With PET-OMat-S (machine-learned potential), we obtain for AgIn in P4/mmm (+2.4% biaxial strain in the (001) plane) an energy difference ΔE with respect to the unstrained lattice of 6.417 meV/atom and a mean in-plane stress σ_∥ (positive = tensile) of 1.579 GPa.
Calculations on BaCdBiF in P4/nmm (+2% uniaxial strain along [001]) with r2SCAN yield an energy difference ΔE with respect to the unstrained lattice of 0.964 meV/atom and a tension-positive uniaxial stress of 0.574 GPa.
Calculations on MgZnO2 in Pmc21 (+1% uniaxial strain along [100]) with rigid-ion Morse (force field) yield an energy difference ΔE with respect to the unstrained lattice of 0.319 meV/atom and a tension-positive uniaxial stress of 0.864 GPa.
Calculations on Ni2Ge in Pnma (+1.5% biaxial strain in the (010) plane, other dimensions held) with CHGNet 0.3.0 (machine-learned potential) yield an energy difference ΔE with respect to the unstrained lattice of 4.371 meV/atom and a mean in-plane stress σ_∥ (positive = tensile) of 3.827 GPa.
With PET-OMat-S (machine-learned potential), we obtain for LaGa2 in P6/mmm (+1.5% biaxial strain in the (0001) plane) an energy difference ΔE with respect to the unstrained lattice of 4.596 meV/atom and a mean in-plane stress σ_∥ (positive = tensile) of 1.983 GPa.
With vdW-DF2, we obtain for BaNiS2 in P4/nmm (-1% uniaxial strain along [110]) an energy difference ΔE with respect to the unstrained lattice of 1.099 meV/atom and a tension-positive uniaxial stress of -1.251 GPa.
With PET-OMat-S (machine-learned potential), we obtain for CdZnO2 in Pmc21 (+0.75% biaxial strain in the (010) plane) an energy difference ΔE with respect to the unstrained lattice of 0.568 meV/atom and a mean in-plane stress σ_∥ (positive = tensile) of 0.861 GPa.
With PBE, we obtain for In8P5As3 in Pm (+2.4% uniaxial strain along [100]) an energy difference ΔE with respect to the unstrained lattice of 4.335 meV/atom and a tension-positive uniaxial stress of 2.196 GPa.
Calculations on GeZrO4 in Cmmm (+1% uniaxial strain along [010]) with WC yield an energy difference ΔE with respect to the unstrained lattice of 1.544 meV/atom and a tension-positive uniaxial stress of 4.377 GPa.
With MACE-MPA-0 (machine-learned potential), we obtain for Sn5Ge11 in Pmm2 (-1.5% biaxial strain in the (010) plane) an energy difference ΔE with respect to the unstrained lattice of 3.838 meV/atom and a mean in-plane stress σ_∥ (positive = tensile) of -1.558 GPa.
With rev-vdW-DF2, we obtain for WMo3Se2Te6 in P-6m2 (+2.25% shear strain between [11-20] and [1-100]) an energy difference ΔE with respect to the unstrained lattice of 2.058 meV/atom and a shear stress component of 1.218 GPa.
With PBEsol, we obtain for Al2S3 in R-3c (+3% biaxial strain in the (0001) plane, other dimensions held) an energy difference ΔE with respect to the unstrained lattice of 22.14 meV/atom and a mean in-plane stress σ_∥ (positive = tensile) of 6.637 GPa.